Calculated properties

Within DFT-r2SCAN, NaSm3Ti2Sb2O14 [C2/m] is found to have an electron density-of-states effective mass of 1.8 m_e, an effective density of states in the conduction band at 300 K of 6.2e+19 per cm³, an energy separation between the two lowest conduction bands of 0.25 eV, a mh of 1.6 m_e, a hole DOS effective mass of 3.9 m_e and a NV (300 K) of 1.9e+20 per cm³.
SrCaAuBi [F-43m] was studied in r²SCAN+rVV10, where its electron density-of-states effective mass equals 1.4 m_e, its effective density of states in the conduction band at 300 K equals 4.3e+19 per cm³, its energy separation between the two lowest conduction bands equals 0.20 eV, its mh equals 0.15 m_e, its hole DOS effective mass equals 0.65 m_e and its NV (300 K) equals 1.3e+19 per cm³.
SbF3 [Ama2] was studied in r²SCAN+rVV10, where its electron density-of-states effective mass equals 1.7 m_e, its effective density of states in the conduction band at 300 K equals 5.6e+19 per cm³, its energy separation between the two lowest conduction bands equals 1.38 eV, its mh equals 2.7 m_e, its hole DOS effective mass equals 3.8 m_e and its NV (300 K) equals 1.9e+20 per cm³.
Within DFT-r2SCAN, NaMgGa(SO4)3 [R3c] is found to have an electron density-of-states effective mass of 0.52 m_e, an effective density of states in the conduction band at 300 K of 9.5e+18 per cm³, an energy separation between the two lowest conduction bands of 2.26 eV, a mh of 2.4 m_e, a hole DOS effective mass of 2.7 m_e and a NV (300 K) of 1.1e+20 per cm³.